1. ScGe$_2$GaTe$_5$ [P3m1, trigonal]: rev-vdW-DF2 volume per atom 28 Å3/atom
2. Zn$_2$HfGe [P4/mmm, tetragonal]: r2SCAN volume per atom 16 Å3/atom
3. chalcopyrite AlCuS$_2$ [I$\bar{4}$2d, tetragonal]: PBEsol calculated direct band gap 1.734 eV [expt.: band gap = 3.5 eV (chalcopyrite, 298 K)]
4. ZnCaO$_2$ [P3m1, trigonal], -3% biaxial strain parallel to (11$\bar{2}$0): HSE06 calculated energy band gap 3.3 eV
5. Ga$_4$TeSe$_2$S [P3m1, trigonal], P3m1 ordering, 12% unlike pairs: PBE+D3(BJ) energy relative to the P3m1 ordering with 25% unlike pairs -0.125 meV/atom
6. Zn$_3$Cr$_2$Li$_3$ [P4mm, tetragonal], +1% biaxial strain parallel to (001): PBE magnetic moment per atom 0.9 Bohr magnetons per atom
7. NiTeSe [P3m1, trigonal]: PBE+D3(BJ) calculated energy band gap 0.0 eV
8. TiVCN [P4/mmm, tetragonal], +1% strain applied along the [001] axis: PBEsol density of electronic states g(E) within roughly 0.2 eV on either side of the Fermi level 0.538 states/eV per atom, Fermi-surface average of v$_F$ 4.884 10⁵ m/s, stress along the uniaxial loading direction (positive for tension) 5.835 GPa
9. Al$_3$Ga$_4$InN$_8$ [Cm, monoclinic]: SevenNet-0 (machine-learned potential) lowest q = 0 optical phonon frequency ν$_{opt}$ (minus sign if imaginary) 98.38 cm-1
10. Ni$_6$Pd [Immm, orthorhombic], (010) biaxial strain, ε$_∥$ = +1.6%, ε$_⊥$ = 0: revPBE density of electronic states g(E) within roughly 0.2 eV on either side of the Fermi level 1.644 states/eV per atom, spin polarisation of the electronic states near the Fermi level -81.30 %, largest local spin magnetic moment μ$_{spin}$ 0.701 Bohr magnetons
11. Cd3InGaO6 [R3m]: PBEsol calculated energy band gap 0.0 eV
12. CsLaNb2O7 [P4/mmm], +1% uniaxial strain along [100]: PBE CBM effective mass 0.52 m₀